amorphous oxide with a metal composition of In:Ga:Zn = 1:2:1, In atom (with a share of the trapped electrons; neighbours O at 2.18, 2.20, 2.30 and 2.38 Å; nearest metal Ga at 2.70 Å; 1.98 Å from the defect) at an O vacancy (charge 0; the missing O was bonded to 1 In and 3 Ga; nearest metals Ga at 1.4 Å, In at 2.0 Å, Ga at 2.3 Å, Ga at 2.6 Å and Ga at 3.5 Å) | LAK on r2SCAN geometries (remark: such values missed their lab check, which had only other elements; a learned potential made the glass) | quadrupole coupling C_Q of ¹¹⁵In -273 MHz | field-gradient asymmetry η 0.84
diffusion of the interstitial C along the coincidence interface of Si-terminated NiSi2(111) with Ti-terminated TiN(111), matched at 7:12 surface cells, rotated by 10.9°, TiN strained by -2.8% and -2.8% | RPBE (remark: the same calculation in r2SCAN missed its lab check; an idealized interface) | migration barrier (along [-101]) 0.87 eV | migration barrier (along [1-21]) 0.87 eV | migration barrier in the easiest direction minus the bulk's 0.42 eV | migration barrier in the easiest direction minus the bulk's, plus the segregation energy -1.74 eV